Calculated properties

compound  case  theory  remark  infrared intensity (per cell, field normal to the surface) [km/mol]
amorphous SiO$_{2}$ with 4.1 OH/nm²  band of the Si-O stretch of OH bonded to Hf and Si (one mode per cell) at the reacting site after the step (O)2HfCl2* + H2O → (O)2HfCl(OH)* + HCl (earlier: HfCl4 binds at O-H and loses Cl as HCl, then the grafted group loses Cl as HCl to another O-H), 1.5 nm² cell  r2SCAN+rVV10  not checked against measurements; one small patch, and a learned potential made the glass; the product may have lower forms  33